We ran PBEsol on B4N3P (Cm, monoclinic) and found that its average distance from N to its 4 nearest neighbors is 1.636 Å and its average distance from P to its 4 nearest neighbors is 1.822 Å.